DFT results

We ran r2SCAN on a PdNi3GeSi(11-20) slab (space group No. 156) (4.0 Å film) and found that its near-Fermi-level density of states (DOS, window half-width ≈ 0.2 eV) is 0.950 states/eV per atom. When a (101) film of Zr6C2N (about 10 Å thick ({301} on the underlying tetragonal axes), with Ge for the outermost C) is calculated with HSE12s, the calculated E_gap is 0.00 eV. When Al2S2Se (space group I41md) is calculated with r2SCAN, the K0 is 33 GPa. We ran HISS on the (100) surface of MoP2 (space group Cmc21) (4.7 Å film) and found that its electron work function is 4.34 eV.